DFT results

[LDA] monoclinic PtNiAg2Al6 intermetallic in Cm, no. 8: lattice constant a = 12.53 Å, lattice constant b = 4.207 Å, lattice constant c = 7.285 Å, β of the conventional cell = 125.5 °